crystal, system, theory, remark, result
"2-atom Rh cluster on TiN(111), with a full layer of O in the places of the next N, and H on one O in three", "lowest form found, unreacted with the surface", PBEsol, the same calculation in r2SCAN+rVV10 missed its lab check; rests on an intact structure that is metastable against reacting with the surface; an idealized termination, binding energy per atom against isolated adatoms (positive if bound) 0.39 eV; energy to detach one atom as an isolated adatom 0.78 eV; energy per atom relative to the bulk metal 3.78 eV; binding energy per atom against free atoms (positive if bound) 2.90 eV
Ta 3-atom cluster on dimerized Si(100)-(2×1) carrying a single H on every dimer atom, "lowest form found, including any reaction with the surface", PBEsol, "the same calculation in r2SCAN+rVV10 missed its lab check; it reacts with the surface, and a lower structure may well be missing", binding energy per atom against isolated adatoms (positive if bound) 1.39 eV; energy per atom relative to the bulk metal 1.63 eV; binding energy per atom against free atoms (positive if bound) 7.30 eV
"3-atom Pd cluster on Ru(0001), with a full layer of H in fcc hollows", "lowest form found, including any reaction with the surface", r2SCAN+rVV10, "this method missed its lab check; it reacts with the surface, and a lower structure may well be missing", binding energy per atom against isolated adatoms (positive if bound) 0.54 eV; binding energy per atom against free atoms (positive if bound) 3.94 eV